Relaxed structures from a DFT study of Mn substituting for Al at the coincidence interface of Al-terminated θ-CuAl2(001) with two sheets of graphene

They can include metastable forms and reference structures, such as a clean host or a free molecule. Learned potentials proposed many of the starting structures, and made any amorphous part.

A periodic cell (Al59C80Cu30Mn, net moment 4.1 μB), relaxed in r2SCAN+rVV10 with the first 58 atoms held:
170
Lattice="5.9905 5.9905 0 -11.981 5.9905 0 -0.4196 -0.4196 19.7198" pbc="T T T"
C -1.664 1.918 14.944
C -3.055 2.309 14.935
C 0.729 2.502 14.941
C -0.66 2.914 14.92
C -5.859 3.106 14.927
C -7.25 3.51 14.918
C -1.061 4.307 14.917
C -2.451 4.716 14.936
C -7.655 4.902 14.927
C -9.041 5.315 14.938
C -0.06 5.302 14.94
C -5.254 5.507 14.93
C 3.722 5.499 14.941
C 2.335 5.91 14.925
C -2.864 6.102 14.932
C -4.254 6.506 14.918
C -9.45 6.704 14.92
C -10.842 7.105 14.925
C 1.934 7.302 14.92
C -8.452 7.706 14.935
C 0.545 7.71 14.938
C -4.659 7.897 14.932
C -6.044 8.309 14.936
C -2.257 8.504 14.942
C -8.843 9.097 14.944
C -6.454 9.7 14.917
C -7.846 10.1 14.92
C -5.459 10.701 14.94
C -1.261 0.516 14.996
C 1.737 3.51 14.996
C -3.456 3.708 14.985
C -4.858 4.113 14.963
C 1.332 4.911 14.953
C -6.648 5.902 14.963
C -11.84 6.102 14.953
C -0.46 6.701 14.998
C -1.862 7.109 14.981
C -7.053 7.305 14.985
C -3.652 8.898 14.981
C -4.059 10.301 14.998
Cu -1.098 0.675 17.244
Cu 1.895 3.673 17.244
Cu -3.961 3.789 17.232
Cu -6.971 6.799 17.232
Cu -0.973 6.787 17.231
Cu -3.974 9.788 17.231
Al -3.086 1.701 18.49
Al -6.033 2.825 18.484
Al -0.11 2.755 18.494
Al -7.935 4.728 18.484
Al -1.942 4.727 18.487
Al 3.975 4.66 18.494
Al -10.982 5.792 18.486
Al -4.933 5.828 18.483
Al 1.022 5.769 18.486
Al -9.06 7.675 18.49
Al -3.03 7.73 18.478
Al -6.034 8.819 18.487
Al 1.433 2.112 1.119
Al -1.544 3.214 1.104
Al -5.629 5.134 1.086
Al 0.347 5.116 1.109
Al -8.63 6.232 1.094
Al -2.638 6.227 1.098
Al 3.331 6.203 1.12
Al -4.532 8.123 1.097
Al 1.462 8.121 1.095
Al -7.545 9.215 1.104
Al -1.53 9.229 1.099
Al -5.647 11.109 1.109
Cu -0.609 1.17 2.311
Cu -3.588 4.174 2.28
Cu 2.389 4.162 2.312
Cu -6.587 7.173 2.28
Cu -0.588 7.166 2.278
Cu -3.594 10.173 2.277
Al -2.627 2.142 3.489
Al -5.623 3.215 3.468
Al 0.369 3.195 3.514
Al -7.544 5.139 3.466
Al -1.555 5.13 3.467
Al 4.416 5.141 3.515
Al -10.553 6.215 3.477
Al -4.555 6.204 3.471
Al 1.443 6.197 3.48
Al -8.619 8.135 3.489
Al -2.625 8.136 3.451
Al -5.631 9.206 3.467
Cu -0.6 1.177 4.723
Cu -3.591 4.182 4.675
Cu 2.396 4.171 4.723
Cu -6.577 7.17 4.674
Cu -0.589 7.169 4.658
Cu -3.591 10.173 4.657
Al -4.521 2.111 5.817
Al -5.65 5.113 5.846
Al 0.344 5.117 5.847
Al -8.648 6.241 5.814
Al -2.64 6.241 5.822
Al -4.517 8.122 5.822
Al -1.564 9.194 5.841
Al -5.649 11.105 5.843
Al 1.427 2.153 5.913
Al -1.567 3.231 5.861
Al 3.372 6.194 5.913
Al -7.529 9.191 5.86
Cu -3.639 4.176 7.118
Cu -6.583 7.122 7.118
Cu -0.578 7.144 7.078
Cu -3.619 10.183 7.074
Cu -0.605 1.182 7.208
Cu 2.404 4.164 7.207
Al -2.701 2.141 8.128
Al -5.701 3.213 8.072
Al 0.181 3.389 8.091
Al 4.612 4.949 8.091
Al -7.557 5.069 8.076
Al -10.477 6.245 8.101
Al -4.414 6.341 8.059
Al 1.475 6.268 8.104
Al -8.617 8.065 8.129
Al -1.678 5.248 8.195
Mn -2.559 8.206 8.244
Al -5.51 9.078 8.197
C -1.204 0.556 11.62
C -2.596 0.959 11.617
C -0.201 1.559 11.617
C -3.001 2.352 11.611
C -4.395 2.757 11.612
C -0.606 2.951 11.615
C -1.998 3.356 11.612
C -7.194 3.551 11.627
C 1.791 3.551 11.62
C -8.587 3.955 11.619
C 0.398 3.955 11.617
C -4.799 4.15 11.621
C -6.191 4.554 11.628
C 2.795 4.554 11.617
C -2.403 4.748 11.609
C -3.796 5.153 11.617
C -8.991 5.348 11.611
C -0.006 5.348 11.613
C -10.385 5.753 11.607
C -1.399 5.752 11.608
C -6.596 5.946 11.621
C 2.391 5.946 11.614
C -7.988 6.351 11.612
C 0.998 6.351 11.607
C -4.2 6.545 11.619
C -5.592 6.949 11.617
C -10.79 7.146 11.614
C -1.803 7.146 11.617
C -3.196 7.549 11.62
C -8.394 7.744 11.611
C 0.593 7.745 11.611
C -9.787 8.149 11.617
C -0.8 8.149 11.619
C -5.997 8.342 11.609
C -7.39 8.748 11.612
C -3.6 8.942 11.617
C -4.994 9.347 11.608
C -7.794 10.14 11.616
C -5.398 10.74 11.613
C -6.79 11.144 11.617
Cu -1.042 0.733 19.624
Cu 1.953 3.729 19.626
Cu -3.997 3.766 19.603
Cu -6.995 6.764 19.603
Cu -1.005 6.762 19.605
Cu -3.998 9.755 19.605

A periodic cell (Al59C80Cu30Mn, net moment 4.1 μB), relaxed in r2SCAN+rVV10 with the first 58 atoms held:
170
Lattice="5.9905 5.9905 0 -11.981 5.9905 0 -0.4196 -0.4196 19.7198" pbc="T T T"
C -1.664 1.918 14.944
C -3.055 2.309 14.935
C 0.729 2.502 14.941
C -0.66 2.914 14.92
C -5.859 3.106 14.927
C -7.25 3.51 14.918
C -1.061 4.307 14.917
C -2.451 4.716 14.936
C -7.655 4.902 14.927
C -9.041 5.315 14.938
C -0.06 5.302 14.94
C -5.254 5.507 14.93
C 3.722 5.499 14.941
C 2.335 5.91 14.925
C -2.864 6.102 14.932
C -4.254 6.506 14.918
C -9.45 6.704 14.92
C -10.842 7.105 14.925
C 1.934 7.302 14.92
C -8.452 7.706 14.935
C 0.545 7.71 14.938
C -4.659 7.897 14.932
C -6.044 8.309 14.936
C -2.257 8.504 14.942
C -8.843 9.097 14.944
C -6.454 9.7 14.917
C -7.846 10.1 14.92
C -5.459 10.701 14.94
C -1.261 0.516 14.996
C 1.737 3.51 14.996
C -3.456 3.708 14.985
C -4.858 4.113 14.963
C 1.332 4.911 14.953
C -6.648 5.902 14.963
C -11.84 6.102 14.953
C -0.46 6.701 14.998
C -1.862 7.109 14.981
C -7.053 7.305 14.985
C -3.652 8.898 14.981
C -4.059 10.301 14.998
Cu -1.098 0.675 17.244
Cu 1.895 3.673 17.244
Cu -3.961 3.789 17.232
Cu -6.971 6.799 17.232
Cu -0.973 6.787 17.231
Cu -3.974 9.788 17.231
Al -3.086 1.701 18.49
Al -6.033 2.825 18.484
Al -0.11 2.755 18.494
Al -7.935 4.728 18.484
Al -1.942 4.727 18.487
Al 3.975 4.66 18.494
Al -10.982 5.792 18.486
Al -4.933 5.828 18.483
Al 1.022 5.769 18.486
Al -9.06 7.675 18.49
Al -3.03 7.73 18.478
Al -6.034 8.819 18.487
Al 1.433 2.114 1.11
Al -1.553 3.221 1.1
Al -5.63 5.134 1.091
Al 0.337 5.124 1.114
Al -8.631 6.233 1.094
Al -2.637 6.228 1.107
Al 3.323 6.209 1.106
Al -4.53 8.124 1.094
Al 1.454 8.127 1.109
Al -7.547 9.216 1.097
Al -1.532 9.223 1.106
Al -5.649 11.105 1.101
Cu -0.616 1.179 2.289
Cu -3.591 4.181 2.296
Cu 2.385 4.171 2.295
Cu -6.583 7.178 2.276
Cu -0.594 7.174 2.3
Cu -3.587 10.172 2.276
Al -2.645 2.15 3.481
Al -5.62 3.209 3.495
Al 0.353 3.214 3.483
Al -7.546 5.145 3.463
Al -1.569 5.149 3.499
Al 4.417 5.136 3.486
Al -10.557 6.209 3.46
Al -4.559 6.208 3.474
Al 1.425 6.205 3.493
Al -8.625 8.139 3.478
Al -2.629 8.132 3.467
Al -5.633 9.214 3.461
Cu -0.617 1.182 4.675
Cu -3.601 4.18 4.703
Cu 2.385 4.168 4.694
Cu -6.601 7.179 4.666
Cu -0.606 7.175 4.707
Cu -3.598 10.162 4.657
Al 1.433 2.108 5.843
Al -5.658 5.154 5.838
Al -8.664 6.224 5.816
Al 3.319 6.235 5.839
Al -4.539 8.107 5.808
Al -1.541 9.232 5.834
Al -4.573 2.152 5.891
Al -1.552 3.241 5.854
Al 0.358 5.129 5.867
Al -2.641 6.206 5.878
Al -7.535 9.231 5.858
Al -5.625 11.141 5.851
Cu -0.631 1.213 7.105
Cu 2.435 4.176 7.149
Cu -6.6 7.222 7.106
Cu -3.567 10.149 7.073
Cu -3.614 4.19 7.174
Cu -0.603 7.187 7.181
Al -2.705 2.094 8.101
Al -5.804 3.404 8.072
Al -1.45 5.035 8.098
Al 4.526 5.114 8.077
Al 1.471 6.223 8.136
Al -4.578 6.26 8.114
Al -8.775 7.982 8.062
Al -2.717 8.076 8.076
Al -5.6 9.249 8.091
Al 0.403 3.18 8.157
Al -7.664 5.27 8.184
Mn -10.633 6.114 8.271
C -1.208 0.548 11.625
C -2.6 0.951 11.624
C -0.205 1.552 11.621
C -3.004 2.344 11.615
C -4.398 2.749 11.616
C -0.609 2.944 11.621
C -2.001 3.348 11.616
C -7.197 3.543 11.632
C 1.788 3.543 11.628
C -8.589 3.947 11.623
C 0.395 3.947 11.625
C -4.802 4.142 11.626
C -6.194 4.546 11.636
C 2.792 4.546 11.625
C -2.406 4.741 11.614
C -3.798 5.146 11.622
C -8.993 5.339 11.614
C -0.009 5.34 11.62
C -10.388 5.745 11.605
C -1.402 5.745 11.614
C -6.598 5.939 11.63
C 2.388 5.939 11.622
C -7.991 6.343 11.621
C 0.995 6.343 11.614
C -4.202 6.538 11.627
C -5.595 6.942 11.623
C -10.793 7.139 11.615
C -1.806 7.138 11.623
C -3.199 7.542 11.629
C -8.396 7.737 11.621
C 0.589 7.737 11.615
C -9.789 8.142 11.624
C -0.803 8.141 11.624
C -6 8.335 11.614
C -7.393 8.74 11.618
C -3.602 8.934 11.623
C -4.996 9.339 11.612
C -7.797 10.132 11.621
C -5.401 10.731 11.614
C -6.794 11.136 11.622
Cu -1.043 0.733 19.616
Cu 1.948 3.731 19.618
Cu -4.001 3.767 19.61
Cu -6.995 6.764 19.601
Cu -1.005 6.762 19.614
Cu -3.997 9.757 19.604

A periodic cell (Al59C80Cu30Mn, net moment 4.1 μB), relaxed in r2SCAN+rVV10 with the first 58 atoms held:
170
Lattice="5.9905 5.9905 0 -11.981 5.9905 0 -0.4196 -0.4196 19.7198" pbc="T T T"
C -1.664 1.918 14.944
C -3.055 2.309 14.935
C 0.729 2.502 14.941
C -0.66 2.914 14.92
C -5.859 3.106 14.927
C -7.25 3.51 14.918
C -1.061 4.307 14.917
C -2.451 4.716 14.936
C -7.655 4.902 14.927
C -9.041 5.315 14.938
C -0.06 5.302 14.94
C -5.254 5.507 14.93
C 3.722 5.499 14.941
C 2.335 5.91 14.925
C -2.864 6.102 14.932
C -4.254 6.506 14.918
C -9.45 6.704 14.92
C -10.842 7.105 14.925
C 1.934 7.302 14.92
C -8.452 7.706 14.935
C 0.545 7.71 14.938
C -4.659 7.897 14.932
C -6.044 8.309 14.936
C -2.257 8.504 14.942
C -8.843 9.097 14.944
C -6.454 9.7 14.917
C -7.846 10.1 14.92
C -5.459 10.701 14.94
C -1.261 0.516 14.996
C 1.737 3.51 14.996
C -3.456 3.708 14.985
C -4.858 4.113 14.963
C 1.332 4.911 14.953
C -6.648 5.902 14.963
C -11.84 6.102 14.953
C -0.46 6.701 14.998
C -1.862 7.109 14.981
C -7.053 7.305 14.985
C -3.652 8.898 14.981
C -4.059 10.301 14.998
Cu -1.098 0.675 17.244
Cu 1.895 3.673 17.244
Cu -3.961 3.789 17.232
Cu -6.971 6.799 17.232
Cu -0.973 6.787 17.231
Cu -3.974 9.788 17.231
Al -3.086 1.701 18.49
Al -6.033 2.825 18.484
Al -0.11 2.755 18.494
Al -7.935 4.728 18.484
Al -1.942 4.727 18.487
Al 3.975 4.66 18.494
Al -10.982 5.792 18.486
Al -4.933 5.828 18.483
Al 1.022 5.769 18.486
Al -9.06 7.675 18.49
Al -3.03 7.73 18.478
Al -6.034 8.819 18.487
Al 1.433 2.111 1.117
Al -1.546 3.214 1.101
Al -5.63 5.133 1.085
Al 0.343 5.12 1.112
Al -8.632 6.232 1.093
Al -2.635 6.228 1.101
Al 3.332 6.202 1.117
Al -4.531 8.125 1.098
Al 1.463 8.12 1.098
Al -7.546 9.215 1.099
Al -1.532 9.227 1.104
Al -5.646 11.108 1.108
Cu -0.611 1.172 2.305
Cu -3.586 4.178 2.282
Cu 2.386 4.165 2.306
Cu -6.586 7.176 2.277
Cu -0.59 7.172 2.285
Cu -3.59 10.174 2.281
Al -2.631 2.14 3.482
Al -5.616 3.209 3.474
Al 0.365 3.198 3.507
Al -7.547 5.142 3.46
Al -1.555 5.14 3.478
Al 4.42 5.137 3.508
Al -10.554 6.208 3.482
Al -4.551 6.21 3.46
Al 1.437 6.202 3.484
Al -8.622 8.135 3.481
Al -2.627 8.135 3.465
Al -5.626 9.208 3.465
Cu -0.6 1.172 4.71
Cu -3.585 4.174 4.675
Cu 2.398 4.173 4.71
Cu -6.584 7.166 4.665
Cu -0.594 7.167 4.679
Cu -3.585 10.165 4.67
Al -4.532 2.122 5.838
Al -5.642 5.113 5.809
Al -8.647 6.236 5.827
Al -2.667 6.246 5.822
Al -1.532 9.218 5.818
Al 1.442 2.134 5.888
Al -1.543 3.228 5.853
Al 0.346 5.128 5.858
Al 3.37 6.195 5.923
Al -4.574 8.154 5.859
Al -7.518 9.204 5.851
Al -5.627 11.096 5.855
Cu -3.603 4.198 7.123
Cu -6.613 7.147 7.09
Cu -0.621 7.183 7.13
Cu -3.566 10.191 7.096
Cu -0.602 1.176 7.177
Cu 2.398 4.184 7.175
Al -2.695 2.127 8.111
Al -5.665 3.255 8.091
Al 0.301 3.276 8.12
Al 4.622 4.944 8.078
Al -7.507 5.099 8.082
Al -1.543 5.122 8.106
Al -10.492 6.227 8.134
Al -4.547 6.264 8.066
Al 1.456 6.278 8.111
Al -8.633 8.097 8.136
Al -2.699 8.116 8.065
Mn -5.496 9.072 8.316
C -1.193 0.628 11.623
C -2.585 1.031 11.62
C 1.203 1.229 11.618
C -0.189 1.632 11.621
C 2.206 2.232 11.621
C -2.989 2.425 11.611
C -4.383 2.83 11.611
C -0.593 3.024 11.619
C -1.986 3.428 11.613
C -7.183 3.624 11.625
C 1.803 3.624 11.624
C -8.575 4.028 11.616
C 0.41 4.028 11.62
C -4.787 4.223 11.619
C 4.198 4.223 11.618
C -6.18 4.626 11.627
C 2.806 4.627 11.621
C -2.391 4.821 11.608
C -3.784 5.226 11.614
C 5.202 5.227 11.619
C -8.979 5.42 11.609
C 0.006 5.42 11.614
C -10.373 5.826 11.607
C -1.387 5.825 11.608
C -6.584 6.019 11.618
C 2.403 6.019 11.617
C -7.976 6.423 11.61
C 1.009 6.424 11.609
C -4.187 6.618 11.616
C -5.58 7.021 11.609
C -1.791 7.218 11.617
C -3.184 7.622 11.618
C -8.382 7.817 11.61
C 0.604 7.817 11.611
C -0.788 8.222 11.618
C -5.986 8.415 11.596
C -7.379 8.821 11.608
C -3.587 9.015 11.61
C -4.981 9.42 11.595
C -5.386 10.814 11.608
Cu -1.041 0.732 19.621
Cu 1.95 3.729 19.623
Cu -3.997 3.766 19.604
Cu -6.994 6.764 19.601
Cu -1.004 6.763 19.609
Cu -3.998 9.755 19.607

A periodic cell (Al59C80Cu30Mn, net moment 4.1 μB), relaxed in r2SCAN+rVV10 with the first 58 atoms held:
170
Lattice="5.9905 5.9905 0 -11.981 5.9905 0 -0.4196 -0.4196 19.7198" pbc="T T T"
C -1.664 1.918 14.944
C -3.055 2.309 14.935
C 0.729 2.502 14.941
C -0.66 2.914 14.92
C -5.859 3.106 14.927
C -7.25 3.51 14.918
C -1.061 4.307 14.917
C -2.451 4.716 14.936
C -7.655 4.902 14.927
C -9.041 5.315 14.938
C -0.06 5.302 14.94
C -5.254 5.507 14.93
C 3.722 5.499 14.941
C 2.335 5.91 14.925
C -2.864 6.102 14.932
C -4.254 6.506 14.918
C -9.45 6.704 14.92
C -10.842 7.105 14.925
C 1.934 7.302 14.92
C -8.452 7.706 14.935
C 0.545 7.71 14.938
C -4.659 7.897 14.932
C -6.044 8.309 14.936
C -2.257 8.504 14.942
C -8.843 9.097 14.944
C -6.454 9.7 14.917
C -7.846 10.1 14.92
C -5.459 10.701 14.94
C -1.261 0.516 14.996
C 1.737 3.51 14.996
C -3.456 3.708 14.985
C -4.858 4.113 14.963
C 1.332 4.911 14.953
C -6.648 5.902 14.963
C -11.84 6.102 14.953
C -0.46 6.701 14.998
C -1.862 7.109 14.981
C -7.053 7.305 14.985
C -3.652 8.898 14.981
C -4.059 10.301 14.998
Cu -1.098 0.675 17.244
Cu 1.895 3.673 17.244
Cu -3.961 3.789 17.232
Cu -6.971 6.799 17.232
Cu -0.973 6.787 17.231
Cu -3.974 9.788 17.231
Al -3.086 1.701 18.49
Al -6.033 2.825 18.484
Al -0.11 2.755 18.494
Al -7.935 4.728 18.484
Al -1.942 4.727 18.487
Al 3.975 4.66 18.494
Al -10.982 5.792 18.486
Al -4.933 5.828 18.483
Al 1.022 5.769 18.486
Al -9.06 7.675 18.49
Al -3.03 7.73 18.478
Al -6.034 8.819 18.487
Al 1.433 2.113 1.113
Al -1.545 3.215 1.1
Al -5.629 5.133 1.085
Al 0.34 5.123 1.112
Al -8.63 6.229 1.097
Al -2.634 6.231 1.103
Al 3.325 6.208 1.111
Al -4.528 8.123 1.094
Al 1.455 8.126 1.104
Al -7.545 9.215 1.097
Al -1.532 9.224 1.106
Al -5.644 11.104 1.108
Cu -0.609 1.17 2.297
Cu -3.584 4.177 2.284
Cu 2.386 4.164 2.298
Cu -6.582 7.175 2.275
Cu -0.589 7.174 2.296
Cu -3.588 10.169 2.284
Al -2.633 2.14 3.478
Al -5.622 3.214 3.485
Al 0.36 3.2 3.496
Al -7.55 5.143 3.465
Al -1.556 5.146 3.486
Al 4.413 5.14 3.494
Al -10.55 6.207 3.48
Al -4.553 6.207 3.463
Al 1.432 6.206 3.486
Al -8.626 8.131 3.473
Al -2.623 8.137 3.476
Al -5.627 9.209 3.461
Cu -0.604 1.18 4.697
Cu -3.595 4.175 4.675
Cu 2.383 4.176 4.699
Cu -6.592 7.18 4.661
Cu -0.601 7.182 4.698
Cu -3.598 10.163 4.676
Al -1.541 3.231 5.843
Al -5.662 5.133 5.821
Al -2.649 6.216 5.849
Al -4.537 8.102 5.825
Al -7.539 9.231 5.824
Al -5.647 11.114 5.835
Al -4.559 2.147 5.889
Al 1.465 2.109 5.857
Al 0.342 5.135 5.86
Al -8.607 6.186 5.863
Al 3.342 6.222 5.863
Al -1.558 9.237 5.865
Cu -3.59 4.165 7.117
Cu -6.568 7.193 7.081
Cu -3.612 10.126 7.108
Cu -0.57 1.176 7.161
Cu 2.398 4.16 7.162
Cu -0.601 7.19 7.159
Al -2.658 2.103 8.106
Al 0.274 3.302 8.09
Al -5.762 3.388 8.068
Al -1.574 5.146 8.137
Al 4.494 5.077 8.101
Al -10.465 6.209 8.087
Al -4.598 6.17 8.144
Al 1.489 6.26 8.111
Al -2.736 8.04 8.095
Al -8.626 8.071 8.086
Al -5.656 9.22 8.098
Mn -7.636 5.243 8.29
C -1.209 0.64 11.62
C -2.602 1.043 11.62
C 1.186 1.24 11.611
C -0.206 1.644 11.617
C 2.189 2.243 11.613
C -3.006 2.437 11.613
C -4.4 2.841 11.613
C -0.61 3.036 11.617
C -2.003 3.44 11.613
C -7.199 3.635 11.624
C 1.786 3.635 11.619
C -8.592 4.039 11.615
C 0.393 4.04 11.618
C -4.804 4.234 11.623
C 4.182 4.234 11.614
C -6.196 4.638 11.627
C 2.789 4.638 11.618
C -2.408 4.833 11.61
C -3.801 5.237 11.618
C 5.185 5.238 11.615
C -8.997 5.432 11.605
C -0.011 5.432 11.614
C -10.391 5.837 11.603
C -1.404 5.837 11.609
C -6.6 6.031 11.618
C 2.386 6.031 11.618
C -7.994 6.435 11.606
C 0.993 6.435 11.609
C -4.205 6.63 11.622
C -5.597 7.035 11.616
C -1.808 7.23 11.619
C -3.201 7.634 11.624
C -8.399 7.829 11.606
C 0.587 7.829 11.611
C -0.805 8.233 11.619
C -6.002 8.427 11.607
C -7.395 8.832 11.609
C -3.605 9.026 11.617
C -4.998 9.431 11.607
C -5.403 10.824 11.61
Cu -1.041 0.731 19.619
Cu 1.949 3.731 19.62
Cu -3.996 3.767 19.606
Cu -6.995 6.764 19.601
Cu -1.005 6.763 19.611
Cu -3.997 9.756 19.608

A slab (Al59C80Cu30Mn, net moment 4.1 μB), relaxed in r2SCAN+rVV10 with the first 58 atoms held:
170
Lattice="5.9905 5.9905 0 -11.981 5.9905 0 0 0 29.23" pbc="T T F"
C -1.664 1.918 9.841
C -3.055 2.309 9.832
C 0.729 2.502 9.838
C -0.66 2.914 9.816
C -5.859 3.106 9.823
C -1.061 4.307 9.814
C -2.451 4.716 9.832
C -7.655 4.902 9.823
C 1.332 4.911 9.85
C -9.041 5.315 9.835
C -0.06 5.302 9.836
C -5.254 5.507 9.826
C 3.722 5.499 9.838
C 2.335 5.91 9.822
C -11.84 6.102 9.85
C -2.864 6.102 9.829
C -4.254 6.506 9.815
C -9.45 6.704 9.817
C -10.842 7.105 9.822
C 1.934 7.302 9.817
C -8.452 7.706 9.832
C 0.545 7.71 9.835
C -4.659 7.897 9.829
C -6.044 8.309 9.832
C -2.257 8.504 9.838
C -8.843 9.097 9.841
C -1.26 9.5 9.814
C -6.454 9.7 9.814
C -7.846 10.1 9.816
C -5.459 10.701 9.836
C 1.737 3.51 9.893
C -3.456 3.708 9.882
C -4.858 4.113 9.86
C -6.648 5.902 9.86
C 4.729 6.506 9.893
C -0.46 6.701 9.895
C -1.862 7.109 9.878
C -7.053 7.305 9.882
C -3.652 8.898 9.878
C -4.059 10.301 9.895
Cu -1.098 0.675 12.141
Cu 1.895 3.673 12.141
Cu -3.961 3.789 12.129
Cu -6.971 6.799 12.129
Cu -0.973 6.787 12.128
Cu -3.974 9.788 12.128
Al -3.086 1.701 13.387
Al -0.11 2.755 13.391
Al -7.935 4.728 13.38
Al -1.942 4.727 13.384
Al 3.975 4.66 13.391
Al -10.982 5.792 13.383
Al -4.933 5.828 13.38
Al 1.022 5.769 13.383
Al -9.06 7.675 13.387
Al -3.03 7.73 13.375
Al -6.034 8.819 13.384
Al -0.043 8.815 13.38
C -0.219 1.502 6.486
C -3.019 2.297 6.485
C -4.413 2.7 6.486
C -0.623 2.896 6.485
C -2.016 3.299 6.484
C 1.773 3.495 6.487
C 0.38 3.898 6.486
C -4.816 4.094 6.486
C -6.21 4.497 6.486
C 2.776 4.497 6.486
C -2.42 4.693 6.486
C -3.813 5.096 6.485
C -9.01 5.292 6.485
C -0.024 5.292 6.486
C -10.403 5.695 6.485
C -1.417 5.695 6.486
C -6.614 5.891 6.486
C 2.372 5.891 6.485
C -8.007 6.294 6.485
C 0.979 6.294 6.485
C -4.217 6.49 6.485
C 4.768 6.49 6.487
C -5.611 6.893 6.485
C 3.375 6.893 6.486
C -10.807 7.089 6.485
C -1.821 7.089 6.487
C -3.215 7.492 6.487
C -8.411 7.688 6.485
C 0.575 7.688 6.485
C -9.804 8.091 6.486
C -0.818 8.091 6.486
C -6.014 8.287 6.485
C -7.408 8.691 6.485
C -3.618 8.886 6.487
C -5.012 9.29 6.486
C -1.222 9.485 6.485
C -2.615 9.889 6.486
C -7.812 10.084 6.485
C -5.415 10.683 6.486
C -6.809 11.087 6.486
Cu -1.038 0.728 14.519
Cu 1.95 3.733 14.513
Cu -3.995 3.767 14.502
Cu -6.99 6.762 14.499
Cu -1.004 6.765 14.506
Cu -4 9.757 14.513
Al 1.019 1.691 15.723
Al -1.961 2.789 15.705
Al -6.045 4.713 15.692
Al -0.08 4.704 15.71
Al -9.043 5.809 15.717
Al -3.057 5.819 15.707
Al 2.92 5.782 15.729
Al -4.955 7.715 15.722
Al 1.048 7.702 15.708
Al -7.966 8.787 15.705
Al -1.957 8.811 15.712
Al -6.065 10.681 15.729
Cu -1.02 0.739 16.921
Cu 1.968 3.747 16.905
Cu -3.997 3.762 16.898
Cu -6.996 6.752 16.897
Cu -1.006 6.763 16.9
Cu -4.015 9.755 16.918
Al -3.027 1.729 18.095
Al -0.051 2.793 18.093
Al -7.955 4.729 18.087
Al -1.968 4.734 18.085
Al 4.01 4.696 18.13
Al -10.937 5.816 18.099
Al -4.958 5.788 18.074
Al 1.018 5.797 18.078
Al -3.035 7.737 18.093
Al -8.996 7.751 18.134
Al -6.051 8.787 18.127
Al -0.034 8.791 18.084
Cu -0.986 0.779 19.313
Cu -3.985 3.761 19.288
Cu 1.944 3.799 19.301
Cu -6.954 6.719 19.296
Cu -1.008 6.772 19.291
Cu -3.979 9.777 19.31
Mn -7.924 8.832 20.442
Al 1.076 1.747 20.476
Al -1.937 2.826 20.466
Al -6.024 4.699 20.464
Al -0.072 4.737 20.472
Al -9.007 5.844 20.472
Al -3.056 5.826 20.455
Al 2.967 5.792 20.483
Al -4.961 7.735 20.48
Al 1.06 7.701 20.454
Al -1.936 8.817 20.47
Al -6.04 10.705 20.486
Cu -3.984 3.763 21.726
Cu -1.004 6.774 21.733
Cu -0.978 0.797 21.762
Cu 1.977 3.804 21.765
Cu -6.953 6.744 21.758
Cu -3.969 9.776 21.759
Al -3.066 1.701 22.711
Al -0.096 2.892 22.717
Al -7.867 4.674 22.716
Al -1.952 4.727 22.726
Al 4.093 4.683 22.704
Al -10.887 5.849 22.735
Al -4.896 5.822 22.722
Al 1.063 5.864 22.724
Al -9.042 7.71 22.659
Al -3.076 7.688 22.71
Al -0.041 8.808 22.727
Al -6.071 8.853 22.702
